First-principles data

Task: estimate the HLE17 result for InGa3Te3Se (P3m1) (+1.5% biaxial strain in the (0001) plane, other dimensions held).
Answer: theoretical E<sub>g</sub> 0.7 eV

Task: estimate the HSE result for Cd<sub>4</sub>GeO<sub>8</sub>Sn (C2/m) (+1.5% biaxial strain in the (010) plane, other dimensions held).
Answer: theoretical E<sub>g</sub> 1.8 eV